Computed values

| crystal | space group | theory | remark | excess enthalpy over a mechanical mixture of Cm Ga$_3$Al$_2$N$_5$ and Cm In$_3$Al$_2$N$_5$ [meV per atom] |
|---|---|---|---|---|
| ordered In$_{0.4}$Ga$_{0.2}$Al$_{0.4}$N | No. 8 | r2SCAN+rVV10 | doubtful: it includes the strain energy of another functional's geometry | 10.23 |